Computed values

1. BaAgSeF (P4/nmm): r²SCAN+rVV10 bulk modulus B_0 57 GPa